Simulation summary

Compound  Case  Theory  Remark  Result
clean Mo(110)  Si atom (in SiH; bonded to H, and to 4 Mo of the surface) of reacted SiH3 (split into SiH (on Mo) and 2 × H (on Mo)), θ = 0.89 nm⁻²  r2SCAN+rVV10  other products may be lower  bond length Si-H 1.49 Å; shortest bond length Si-Mo (to the surface) 2.44 Å; longest bond length Si-Mo (to the surface) 2.81 Å; height above the adsorbate-free surface's top heavy atom 1.8 Å
ZrO2(-111) (monoclinic, clean surface)  Si atom (bonded to H and 3 Cl, and to O of the surface) of intact adsorbed SiHCl3, θ = 0.75 nm⁻²  r2SCAN+rVV10  at best metastable, as a reacted form is lower  bond length Si-H 1.54 Å; shortest bond length Si-Cl 2.09 Å; longest bond length Si-Cl 2.20 Å; bond length Si-O (to the surface) 1.70 Å; height above the adsorbate-free surface's top heavy atom 1.2 Å